Calculated properties

crystal; case; functional; result
gaseous HfCl4(NHMe2); -; PBE0-D3(BJ); "shortest Hf-Cl distance (centre to ligand) 2.337 Å; longest Hf-Cl distance (centre to ligand) 2.348 Å; Hf-N distance (centre to ligand) 2.419 Å; intrinsic atomic orbital charge on the central Hf 1.23 e; Bader charge on the central Hf 2.47 e"
gaseous HfCl3(StBu)⁻; doublet, anion of: (tert-butanethiolato)trichlorohafnium; ωB97X-D3(BJ); "shortest Hf-Cl distance (center to ligand) 2.423 Å; longest Hf-Cl distance (center to ligand) 2.434 Å; Hf-S distance 2.434 Å; smallest Cl-Hf-Cl angle 100 degrees; largest Cl-Hf-Cl angle 129 degrees; smallest Cl-Hf-S angle 101 degrees"
gaseous HfCl3(dmp)⁻; doublet, anion of: trichloro(3-dimethylaminopropyl)hafnium; ωB97X-D3(BJ); "shortest Hf-Cl distance (center to ligand) 2.430 Å; longest Hf-Cl distance (center to ligand) 2.503 Å; Hf-C distance (center to ligand) 2.289 Å; Hf-N distance 2.495 Å; smallest C-Hf-Cl angle 93 degrees; largest C-Hf-Cl angle 148 degrees"
gaseous HfCl4(NMe3)⁻; doublet, anion of: tetrachloro(trimethylamine)hafnium; ωB97X-D3(BJ); "shortest Hf-Cl distance (center to ligand) 2.428 Å; longest Hf-Cl distance (center to ligand) 2.476 Å; Hf-N distance 2.556 Å; smallest Cl-Hf-Cl angle 91 degrees; largest Cl-Hf-Cl angle 150 degrees; smallest Cl-Hf-N angle 79 degrees"
gaseous HfCl4(NMe3); name: tetrachloro(trimethylamine)hafnium; ωB97X-D3(BJ); "shortest Hf-Cl distance (center to ligand) 2.346 Å; longest Hf-Cl distance (center to ligand) 2.356 Å; Hf-N distance 2.451 Å; smallest Cl-Hf-Cl angle 95 degrees; largest Cl-Hf-Cl angle 119 degrees; smallest Cl-Hf-N angle 84 degrees"
gaseous HfCl4(thf); name: tetrachloro(tetrahydrofuran)hafnium; ωB97X-D3(BJ); "shortest Hf-Cl distance (center to ligand) 2.340 Å; longest Hf-Cl distance (center to ligand) 2.363 Å; Hf-O distance 2.284 Å; smallest Cl-Hf-Cl angle 97 degrees; largest Cl-Hf-Cl angle 119 degrees; smallest Cl-Hf-O angle 82 degrees"
gaseous HfCl4(NH3)⁻; doublet, anion of: amminetetrachlorohafnium; ωB97X-D3(BJ); "shortest Hf-Cl distance (center to ligand) 2.421 Å; longest Hf-Cl distance (center to ligand) 2.491 Å; Hf-N distance 2.400 Å; smallest Cl-Hf-Cl angle 94 degrees; largest Cl-Hf-Cl angle 154 degrees; smallest Cl-Hf-N angle 76 degrees"
gaseous HfCl4(NCMe)⁺; doublet, cation of: (acetonitrile)tetrachlorohafnium; ωB97X-D3(BJ); "shortest Hf-Cl distance (center to ligand) 2.284 Å; longest Hf-Cl distance (center to ligand) 2.463 Å; Hf-N distance 2.234 Å; smallest Cl-Hf-Cl angle 63 degrees; largest Cl-Hf-Cl angle 124 degrees; smallest Cl-Hf-N angle 84 degrees"
gaseous HfCl3(NH3); name: amminetrichlorohafnium; ωB97X-D3(BJ); "shortest Hf-Cl distance (center to ligand) 2.343 Å; longest Hf-Cl distance (center to ligand) 2.376 Å; Hf-N distance 2.363 Å; smallest Cl-Hf-Cl angle 108 degrees; largest Cl-Hf-Cl angle 135 degrees; smallest Cl-Hf-N angle 82 degrees"
gaseous HfCl3(OH)⁻; doublet, anion of: trichloro(hydroxo)hafnium; ωB97X-D3(BJ); "shortest Hf-Cl distance (center to ligand) 2.430 Å; longest Hf-Cl distance (center to ligand) 2.452 Å; Hf-O distance 1.979 Å; smallest Cl-Hf-Cl angle 93 degrees; largest Cl-Hf-Cl angle 151 degrees; smallest Cl-Hf-O angle 93 degrees"
gaseous HfCl3(NHtBu)⁺; doublet, cation of: (tert-butylamido)trichlorohafnium; ωB97X-D3(BJ); "shortest Hf-Cl distance (center to ligand) 2.283 Å; longest Hf-Cl distance (center to ligand) 2.294 Å; Hf-N distance 2.207 Å; smallest Cl-Hf-Cl angle 112 degrees; largest Cl-Hf-Cl angle 115 degrees; smallest Cl-Hf-N angle 100 degrees"
gaseous HfCl2(NEt2)⁺; singlet, rearranged, cation of: dichloro(diethylamido)hafnium; ωB97X-D3(BJ); "shortest Hf-Cl distance 2.302 Å; Hf-N distance 1.935 Å"